| Compound | System | Method | Remark | Result |
|---|---|---|---|---|
| WSTe/MoSSe vdW heterojunction | - | r2SCAN+rVV10 with HSE06 band edges | - | conduction band step from MoSSe to WSTe 0.604 eV |
| tetragonal AlGaAs2 (112) [zincblende (110)] on cubic La2O3 (110) | - | r2SCAN+rVV10 with HSE06 band edges | - | valence band step from La2O3 to AlGaAs2 2.82 eV; conduction band step from La2O3 to AlGaAs2 -0.34 eV |
| monoclinic V2O5 (001)/trigonal Ge2As2Te5 (0001) | - | r2SCAN+rVV10 | - | work of separation per unit area 0.40 J/m2; shortest distance across the interface 2.90 angstrom; potential step due to the interface dipole 2.64 eV |
| I4/mmm Ba3In2O6(001) on F-43m SiC(110) | - | r2SCAN+rVV10 | - | work of separation per unit area 1.38 J/m2; shortest distance across the interface 1.71 angstrom; potential step due to the interface dipole -2.76 eV |
| orthorhombic ZnSb (010)/trigonal SrMg2Sb2 (0001) | - | r2SCAN+rVV10 | - | work of separation per unit area 0.63 J/m2; shortest distance across the interface 2.62 angstrom; potential step due to the interface dipole 0.88 eV |
| single-layer MoTe2/Pt (100) | - | r2SCAN+rVV10 with HSE06 band edges | this method failed a lab check: a barrier's change between two contacts, against spectra | n-type barrier height 0.814 eV; p-type barrier height 0.562 eV |
| rhombohedral KLaTe2 (01-12)/rhombohedral CaPdF6 (11-20) | - | r2SCAN+rVV10 | - | work of separation per unit area 2.89 J/m2; shortest distance across the interface 2.21 angstrom; potential step due to the interface dipole -1.62 eV |
| monoclinic SrGeO3 (10-1) on monoclinic NdCuS2 (001) | - | r2SCAN+rVV10 with HSE06 band edges | 4f levels left out | valence band step from NdCuS2 to SrGeO3 -3.12 eV; conduction band step from NdCuS2 to SrGeO3 0.08 eV |
| As_Si at the NiSi(001)/Si(001) interface | 1.12×10¹⁴ per cm² | r2SCAN meta-GGA | the contact is strongly strained; the reference site may not be converged; an idealized interface; this method failed its lab check | interface segregation energy E_seg with respect to bulk Si -0.84 eV; E(solute at interface) − E(solute in bulk NiSi) -1.08 eV; solute partitioning energy from silicon into NiSi 0.24 eV |
| cubic MnS (100)/orthorhombic AlGaN2 (010) [wurtzite (10-10)] | - | r2SCAN+rVV10 | - | work of separation per unit area 1.07 J/m2; shortest distance across the interface 2.10 angstrom; potential step due to the interface dipole 0.01 eV |
| largely disordered Ba3Cd in contact with a-ZrO2, interfacial oxygen 4.5 nm⁻² | - | r2SCAN meta-GGA | a learned potential made the glass; this method failed its lab check | Φm,eff 3.587 eV |
| Sr0.5Ca0.5SnO3/KTa0.5Nb0.5O3 interface on SrTiO3(001) | - | a dielectric-dependent hybrid+SOC | - | valence band step from KTa0.5Nb0.5O3 to Sr0.5Ca0.5SnO3 -0.515 eV; theoretical band gap Eg of Sr0.5Ca0.5SnO3 4.999 eV; theoretical band gap Eg of KTa0.5Nb0.5O3 3.378 eV |
| I4/mmm HfH2(101) on I-4 ZnIn2Se4(001) | - | r2SCAN+rVV10 | this method failed a lab check: work of separation | work of separation per unit area 1.26 J/m2 |
| P3121 GeO2(10-10) on Fm-3m Ag(111) | - | r2SCAN+rVV10 | this method missed its lab check | total (electronic + ionic) dielectric constant of the film's bulk phase along the interface normal 6.02; bulk high-frequency dielectric constant of the film material along the film normal 2.99 |
| Nb3Pb/H-terminated diamond (110) interface | - | r2SCAN with HSE06 band edges | this method failed its lab check | n-type barrier height 4.90 eV; p-type barrier height 0.40 eV |
| tetragonal YSi2 (001)/tetragonal FePt (001) | - | r2SCAN+rVV10 | - | work of separation per unit area 4.71 J/m2; shortest distance across the interface 2.37 angstrom; work function difference (YSi2 minus FePt) 0.00 eV |
| hexagonal TaSi2 (10-11)/D03 LaMg3 (111) | - | r2SCAN+rVV10 | - | work of separation per unit area 2.80 J/m2; shortest distance across the interface 2.60 angstrom; work function difference (TaSi2 minus LaMg3) 2.09 eV |
| fcc Rh (100)/monoclinic Ca3V2O8 (100) | - | r2SCAN+rVV10 | this method failed a lab check: work of separation | work of separation per unit area 1.11 J/m2 |
| Pm-3m YMg(110) on I4/mcm Hf2Si(101) | - | r2SCAN+rVV10 | - | work of separation per unit area 2.63 J/m2; shortest distance across the interface 2.72 angstrom; work function difference (YMg minus Hf2Si) 0.19 eV |
| tetragonal Mo2B (001)/orthorhombic CaAg (001) | - | r2SCAN+rVV10 | - | work of separation per unit area 2.42 J/m2; shortest distance across the interface 2.79 angstrom; work function difference (Mo2B minus CaAg) 1.80 eV |
| a-Hf0.6Y0.4O1.8 on an InP substrate | - | r2SCAN with hybrid band edges | a learned potential made the glass; this method failed its lab check | conduction band offset (barrier for electrons) 2.725 eV; valence band offset (barrier for holes) 2.173 eV |
| delafossite PtCoO2 (0001)/hexagonal CuAlO2 (11-20) interface | - | r2SCAN+rVV10 with HSE06 band edges | this method failed a lab check: a barrier's change between two metals on one substrate | n-type barrier height 1.81 eV; p-type barrier height 1.69 eV |
| orthorhombic CaZrO3 (010)/fcc Au (100) | - | r2SCAN+rVV10 | this method missed its lab check | ion-clamped dielectric constant of the film perpendicular to its plane 4.23 |
| P21/m V2O5(001) on Fm-3m Xe(100) | - | r2SCAN+rVV10 | - | work of separation per unit area 0.10 J/m2; shortest distance across the interface 3.35 angstrom; potential step due to the interface dipole 0.07 eV |